Q: What does rev-vdW-DF2//r²SCAN+rVV10 give for the reaction [C2H2N3]* + Ru(tmm)(CO)3 → [C2H2N3]Ru(tmm)(CO)2* + CO (Ru(tmm)(CO)3 = tricarbonyl(trimethylenemethane)ruthenium) at a full inhibitor layer of 1,2,4-triazole (bound by triazole + OH* → C2H2N3* + H2O; 3.4 per nm²), less one molecule per cell, on OH-terminated amorphous SiO2 (4.1 OH nm⁻²) (surface cell area 1.45 nm²) (remark: not checked against measurements; from a constrained structure, not a true saddle; one patch of a glass that a learned potential made; the slab has a lower form)?
A: The TS energy relative to separated reactants is 1.33 eV and the ΔE‡ (from the adsorbed state) is 1.94 eV.